clean monoclinic HfO2(-111) surface, surface Hf atom (bonded to 5 O, and to C of the adsorbate; 1.0 Å below the adsorbate-free surface's top heavy atom) beside reacted CF2 (split into CF (on Hf and O) and F (on Hf)), θ = 0.76 nm⁻² by r²SCAN ΔSCF on r²SCAN+rVV10 geometries (remark: its lab check passed, but had no case like this; its calibration, in a metal, may not carry over; other products may be lower; less sure for a transition metal in a compound) => binding energy E_b of the hafnium 4f7/2 level with respect to the vacuum level of the surface without adsorbates (calibrated to one measured line) 21.51 eV